Computed values

Q: What does PBEsol give for KY2NbO6 [No. 12]?
A: The elastic Debye temperature θ_D is 463.4 K.

Task: estimate the GFN1-xTB (tight binding) result for Ga5NP3As [No. 44].
Answer: elastic Debye temperature θ_D 354.2 K

Q: What does PBEsol give for Cs4RbAgO2Te [No. 123]?
A: The elastic Debye temperature θ_D is 133.6 K.

Q: What does PBEsol give for W3MoC4 [No. 35]?
A: The elastic Debye temperature θ_D is 683.9 K.

Task: estimate the PET-OMat-S (machine-learned potential) result for CsRb2WO3F3 [No. 146].
Answer: elastic Debye temperature θ_D 203.4 K

Q: What does PBEsol give for AuCu2Zn [I-4m2]?
A: The elastic Debye temperature θ_D is 255.8 K.

Q: What does PBEsol give for Ba2Al2O5 [No. 12]?
A: The elastic Debye temperature θ_D is 462.9 K.

Task: estimate the MACE-MPA-0 (machine-learned potential) result for GaAlBN3 [No. 44].
Answer: elastic Debye temperature θ_D 811.0 K